HSE06 predicts that an interstitial Mn atom in rhombohedral indium gallium zinc oxide (ZnInGaO<sub>4</sub>) [R3m, #160] (remark: this charge state isn't settled) has a nearest-neighbour Mn–O distance, charge state +2 of 2.08 Å.

B3LYP-D4/C-PCM with 12 explicit outer waters predicts that aqueous [SnF2(OH)3(H2O)]⁻ (octahedral, singlet) has a ⟨d(Sn–F)⟩ of 2.056 Å, a d<sub>avg</sub>(Sn–OH) of 2.037 Å, a mean bond length ⟨Sn–O<sub>w</sub>⟩ of 2.196 Å, a number of hydrogen bonds donated to outer-sphere water molecules of 5 and a n<sub>HB</sub> accepted from outer-shell waters of 8.